DFT results

Task: estimate the r²SCAN result for the (100) surface of Ti2NbGe2 in P4/mbm (10.2 Å thick film).
Answer: near-Fermi-level density of states (DOS, window half-width ≈ 0.2 eV) 0.769 states/eV per atom

Q: What does GGA-PBEsol give for the (110) surface of Ta8Nb in I4/mmm (20.9 Å film)?
A: The near-Fermi-level density of states (DOS, window half-width ≈ 0.2 eV) is 1.357 states/eV per atom.

Q: What does r²SCAN give for the (100) surface of Ni3Fe in P4/nmm (6.1 Å thick film)?
A: The near-Fermi-level density of states (DOS, window half-width ≈ 0.2 eV) is 0.857 states/eV per atom, the spin polarization ratio near the Fermi energy is -68.18 % and the maximum local spin moment is 3.132 μB.

Q: What does r²SCAN give for the (100) surface of Y4N3 in I4/mmm (7.3 Å thick film)?
A: The near-Fermi-level density of states (DOS, window half-width ≈ 0.2 eV) is 0.429 states/eV per atom.

Q: What does HSE give for the (001) surface of Mg4In3Ga2 in C2/m (8.9 Å thick film) (remark: doubtful)?
A: The near-Fermi-level density of states (DOS, window half-width ≈ 0.2 eV) is 0.451 states/eV per atom.

Q: What does HSE give for the (11-20) surface of Ta2NbCN2 in P3m1 (5.9 Å thick film)?
A: The near-Fermi-level density of states (DOS, window half-width ≈ 0.2 eV) is 0.381 states/eV per atom.

Q: What does r2SCAN+SOC give for the (001) surface of Ta2MoGe2Si4 in C2 (19.8 Å film)?
A: The near-Fermi-level density of states (DOS, window half-width ≈ 0.2 eV) is 0.464 states/eV per atom.

Q: What does DFT-LDA give for the (100) surface of LaSc2Ga2 in I4/mmm (6.6 Å thick film)?
A: The near-Fermi-level density of states (DOS, window half-width ≈ 0.2 eV) is 1.512 states/eV per atom.

Q: What does HSE give for the (010) surface of Ru2CuAl3 in Cmmm (12.5 Å thick film)?
A: The near-Fermi-level density of states (DOS, window half-width ≈ 0.2 eV) is 0.272 states/eV per atom.

Task: estimate the HSE result for the (001) surface of rock-salt indium monoselenide in Fm-3m (8.7 Å thick film).
Answer: near-Fermi-level density of states (DOS, window half-width ≈ 0.2 eV) 0.347 states/eV per atom

Q: What does GGA-PBEsol give for the (001) surface of Co4Ni5 in I4/mmm (3.5 Å thick film)?
A: The near-Fermi-level density of states (DOS, window half-width ≈ 0.2 eV) is 1.348 states/eV per atom, the spin polarization ratio near the Fermi energy is -70.88 % and the maximum local spin moment is 1.893 μB.

Q: What does r²SCAN give for the (100) surface of Au5Ag2Cu in I4/mmm (6.0 Å film)?
A: The near-Fermi-level density of states (DOS, window half-width ≈ 0.2 eV) is 0.311 states/eV per atom.

Task: estimate the r2SCAN+SOC result for SrCaAg3 in Cmcm.
Answer: near-Fermi-level density of states (DOS, window half-width ≈ 0.2 eV) 0.455 states/eV per atom

Q: What does r²SCAN give for the (101) surface of La4YGa5 in P4/mmm (7.2 Å film)?
A: The near-Fermi-level density of states (DOS, window half-width ≈ 0.2 eV) is 0.695 states/eV per atom.

Task: estimate the HISS result for the (11-20) surface of V2CSn MAX phase in P6_3/mmc (7.7 Å thick film).
Answer: near-Fermi-level density of states (DOS, window half-width ≈ 0.2 eV) 0.363 states/eV per atom

Task: estimate the r²SCAN result for the (100) surface of MnCoNi2 in I4/mmm (3.5 Å thick film).
Answer: near-Fermi-level density of states (DOS, window half-width ≈ 0.2 eV) 0.790 states/eV per atom, spin polarization ratio near the Fermi energy -57.49 % and maximum local spin moment 4.057 μB

Task: estimate the r²SCAN result for the (110) surface of Pd3CuGa2 in P4/mmm (6.6 Å thick film) (remark: doubtful).
Answer: near-Fermi-level density of states (DOS, window half-width ≈ 0.2 eV) 0.229 states/eV per atom

Task: estimate the r2SCAN+rVV10 result for the (110) surface of CoCuAl2 in Fm-3m (10.2 Å thick film).
Answer: near-Fermi-level density of states (DOS, window half-width ≈ 0.2 eV) 0.573 states/eV per atom

Task: estimate the DFT-LDA result for the (100) surface of YB in Cmcm (7.0 Å thick film).
Answer: near-Fermi-level density of states (DOS, window half-width ≈ 0.2 eV) 0.681 states/eV per atom

Task: estimate the HSE result for the (010) surface of VMo4 in C2/m (4.4 Å thick film).
Answer: near-Fermi-level density of states (DOS, window half-width ≈ 0.2 eV) 0.822 states/eV per atom

Task: estimate the rMS-RPBEl result for a slab model of the (100) surface of ZrRu2Si2 (roughly 8 angstroms thick, using the ordered phase's crystallographic axes).
Answer: near-Fermi-level density of states (DOS, window half-width ≈ 0.2 eV) 0.557 states/eV per atom

Q: What does r2SCAN+SOC give for PtAgCu2 in P4/mmm?
A: The near-Fermi-level density of states (DOS, window half-width ≈ 0.2 eV) is 0.351 states/eV per atom and the Fermi velocity averaged over the Fermi surface is 7.566 10⁵ m/s.

Task: estimate the DFT-LDA result for the (110) surface of TiNbWAl in F-43m (6.7 Å thick film).
Answer: near-Fermi-level density of states (DOS, window half-width ≈ 0.2 eV) 0.834 states/eV per atom

Q: What does DFT-LDA give for a slab model of the (10-10) surface of ScCoGe (roughly 11 angstroms thick, using the ordered phase's crystallographic axes)?
A: The near-Fermi-level density of states (DOS, window half-width ≈ 0.2 eV) is 0.881 states/eV per atom.